Calculated properties

When a Si dangling bond (backed by three Si, a centre of the Pb family) near the interface of SiO2 on Si(001) (model 2) (1.3 Å into the Si from interface 2) is calculated with HSE06 (remark: one site in one model; this method missed its lab check), the isotropic Si-29 hyperfine coupling of the atom with the most spin (charge state 0) is -280.2 MHz.